DFT results

With TASK, we obtain for a Si vacancy with N in place of C beside it near the interface of SiO2 on the polar faces of 4H-SiC (3.2 Å from the SiO2/4H-SiC(0001) Si-face interface (interface 1), on the 4H-SiC side) (remark: one site in one model; shallow levels aren't counted; a broken-symmetry spin state) an equilibrium charge state for E_F = E_VBM of 4H-SiC of 0.00 e and a stable charge state at the CBM of 4H-SiC of -3 e.